DFT results

DFT-r2SCAN gives ScTiAu2 (Pmm2) (1 + 1 superlattice) (remark: doubtful) a compression modulus of 118 GPa.